Calculated properties

## Lu2S2Te (space group P-3m1)
WC results
computed smallest valence-to-conduction band gap at the same k-point: 2.033 eV